DFT results

Cs2SrMnBr6 (space group P-3m1), neutral Br vacancy, 30-atom cell / r²SCAN (remark: doubtful: the run may have ended in a false, metastable or unconverged electronic or spin state) / calculated widest gap near the Fermi level 2.676 eV / calculated gap between filled and empty levels 0.000 eV
Cd2HgTe3 (space group Pmn21, orthorhombic), point defect Zn_Cd (site 1 of 2), substituted fraction x = 1/8 / r²SCANh / calculated widest gap near the Fermi level 0.967 eV / calculated gap between filled and empty levels 0.967 eV
NiCr2TiO6 (space group R3, rhombohedral), point defect Bi_Ti, substituted fraction x = 1/4 / evGW0@r²SCAN / calculated widest gap near the Fermi level 1.520 eV / calculated gap between filled and empty levels 1.464 eV
ordered SnGe0.5Si1.5N4 (space group C2/m, monoclinic), point defect Ga_Ge, substituted fraction x = 1/4 / HSE / calculated widest gap near the Fermi level 2.556 eV / calculated gap between filled and empty levels 0.000 eV
ordered Sc0.5In0.375Al0.125N (space group Pmm2, orthorhombic) / r²SCAN / calculated widest gap near the Fermi level 0.742 eV / calculated gap between filled and empty levels 0.742 eV
Mg2Ge2PAs3 (space group C2), Se substituting for As (site 1 of 2), 1 in 12 / SG4 / calculated widest gap near the Fermi level 0.622 eV / calculated gap between filled and empty levels 0.000 eV
TaCl4 (space group C2/m), Nb substituting for Ta, 1 in 12 / DD-PBE0 / calculated widest gap near the Fermi level 2.775 eV / calculated gap between filled and empty levels 2.775 eV
SrCuTaS4 (space group P21/m, monoclinic), point defect Pd_Cu, substituted fraction x = 1/4 / GGA-PBEsol (remark: doubtful) / calculated widest gap near the Fermi level 1.616 eV